r2SCAN gives the Li_Hg defect in Mg3Cd2HgTe6 in P3m1 (1 of 4 replaced) (remark: doubtful: the moment doesn't fit the electron count, so bands are partly filled on this k-mesh) a net spin magnetization integrated over the cell of 0.553 Bohr magnetons and a highest spin magnetic moment among all atomic sites of 0.086 Bohr magnetons.
SevenNet-l3i5 (machine-learned potential) predicts that the (101) surface of Ti4Ru5Ge in P4/mmm (6.0 Å film) has an E_surf of 2.23 J m-2.
PET-OMat-S+D3(BJ) (machine-learned potential) gives Cs2CdAsH in P21/m a formation enthalpy of -0.30 eV atom⁻¹.
r²SCAN+SOC gives the Va_Pt^0 defect (11-fold site) in Pt5SiBi in P4/mmm (28-atom host supercell) a D(E) averaged from about 0.4 eV below to about 0.4 eV above E_F of 0.417 states/eV per atom.
BLYP predicts that a WSi2C3(010) slab in Imm2 (thickness t = 14.3 Å) has a work function of 4.95 eV.
vdW-DF3-opt2 gives Hf substituting for La in LaRh2PtB in P2/m (1 in 6) (remark: doubtful: it includes the strain energy of another functional's geometry) a substitution energy E_sub of 0.17 eV.
r²SCAN+SOC gives a W2MoSiC4(11-20) slab in P3m1 (thickness t = 4.7 Å) (remark: doubtful: the gap is so narrow that the bands may be crossed or inverted) a calculated band gap of 0.13 eV.
rMS-RPBEl predicts that B substituting for C (site 2 of 2) in CsCaCO3F in P-62m (1 in 6) (remark: doubtful: it includes the strain energy of another functional's geometry) has a substitution energy E_sub of -0.20 eV.
HSE06+D3(BJ) gives the Y_Hf defect in Hf2TiSe4Te2 in C2/m (1 of 6 replaced) a D(E) averaged from about 0.4 eV below to about 0.4 eV above E_F of 0.154 states/eV per atom.
LDA gives the Te_Se^0 defect in K2PbSeTe in P21/m (relative to the pure elements, supercell of 40 atoms) (remark: doubtful: it includes the strain energy of another functional's geometry) an E_f of 0.33 eV.
r2SCAN gives Sb substituting for Bi in BiTlF6 in R-3 (1 in 4) a substitution energy E_sub of 0.57 eV.
AM05 predicts that D022-TiNi3 has a D(E) averaged from about 0.2 eV below to about 0.2 eV above E_F of 0.838 states/eV per atom and an average band velocity magnitude at E_F of 2.078 10⁵ m/s.
LDA gives a (001) thin film of TaRh (thickness ≈ 11 Å, indexed as {0001} in the underlying hexagonal cell, Ir substituted for the outermost Rh) (remark: doubtful: the cells may differ in a second way, such as a distortion that only some of them made, so their differences needn't come from the stated change) a D(E) averaged from about 0.2 eV below to about 0.2 eV above E_F of 0.687 states/eV per atom.
PBEsol predicts that a neutral Na-on-Hf antisite (site 2 of 2) in NaBiHf2O6 in R3 (40-atom cell) has a net spin magnetization integrated over the cell of 1 Bohr magnetons and a highest spin magnetic moment among all atomic sites of 0.177 Bohr magnetons.
non-SCC DFTB (tight binding) predicts that the (101) surface of α-cristobalite SiO2 in P41212 (8.2 Å film) has an E_surf of 1.12 J m-2. As measured, SiO2 (phase not stated) has a mean surface energy of 0.287 J/m² (surface free energy in vacuo).
r²SCAN+D3(BJ)-ATM predicts that the S_Se^0 defect (site 1 of 3) in ordered GaSe0.375S0.625 in P1 (relative to the pure elements, supercell of 32 atoms) (remark: doubtful: it includes the strain energy of another functional's geometry) has an E_f of -0.37 eV.
TASK predicts that NaAlSe2 in I-42d has a calculated band gap of 5.03 eV.
r2SCAN predicts that a FeCo4Ni3(11-20) slab in R3m (thickness t = 3.7 Å) has a calculated band gap of 0.00 eV.
r2SCAN gives the S_P defect (9-fold site) in CaRu6P4 in P-6m2 (1 of 12 replaced) a D(E) averaged from about 0.4 eV below to about 0.4 eV above E_F of 0.500 states/eV per atom.
r2SCAN gives an ordered Ba0.5Sr1.5Zn(110) slab in C2/m (thickness t = 8.6 Å) a D(E) averaged from about 0.2 eV below to about 0.2 eV above E_F of 1.139 states/eV per atom.
rev-vdW-DF2 gives Hf6CuGa2 in P-62m a D(E) averaged from about 0.4 eV below to about 0.4 eV above E_F of 0.934 states/eV per atom.
HSE06 gives HfZrMo2O10 in P-1 (remark: doubtful: it relaxed to a cell whose proportions differ from the given one's by over 8%) a formation enthalpy of -2.58 eV atom⁻¹.
rMS-RPBEl predicts that the Va_Te^0 defect (next to 3 Ta) in HfTaS2Te2 in P3m1 (relative to the pure elements, supercell of 24 atoms) (remark: doubtful: it includes the strain energy of another functional's geometry) has an E_f of 1.23 eV.
WC predicts that the Cu_Ni^0 defect in TiNi4Cu in F-43m (relative to the pure elements, supercell of 24 atoms) (remark: doubtful: it includes the strain energy of another functional's geometry) has an E_f of 0.36 eV.